{"compound": "(110)-oriented Zn5ZrMg4 surface", "space_group": "P4/mmm", "system": "9.1-Å-thick slab", "method": "WC", "WF [eV]": 3.86}
{"compound": "(11-20)-oriented CuCoRu2 surface", "space_group": "P-6m2", "system": "6.5-Å-thick slab", "method": "DFT-r2SCAN", "WF [eV]": 4.45}
{"compound": "MgCaSbI", "system": "Ag-for-Ca substitution in a sheet, 1/8 substitution", "method": "DFT (LDA)", "remark": "doubtful", "WF [eV]": 6.11}
{"compound": "(010)-oriented Ni2Co2Ru3 surface", "space_group": "Cm", "system": "3.9-Å-thick slab", "method": "DFT-r2SCAN", "remark": "doubtful", "WF [eV]": 4.33}
{"compound": "(100)-oriented SnMg7 surface", "space_group": "I4/mmm", "system": "6.7-Å-thick slab", "method": "DFT-HSE06", "WF [eV]": 3.68}
{"compound": "VTaC2", "space_group": "C2/m", "system": "(100) surface, 19.4 Å film", "method": "DFT-HSE06", "WF [eV]": 3.91}
{"compound": "VHf2Se3Te3", "space_group": "Cm", "system": "freestanding sheet, 2-layer", "method": "rVV10", "remark": "doubtful", "WF [eV]": 5.30}
{"compound": "PtB", "space_group": "I4/mmm", "system": "(100) surface, 7.6 Å film", "method": "r²SCAN+D3(BJ)-ATM+SOC", "WF [eV]": 5.11}